Computed values

WOSe3 [C2/c] by r2SCAN+rVV10 => mass per unit volume 5.79 g/cm³, cohesive energy (E_coh) 4.49 eV/atom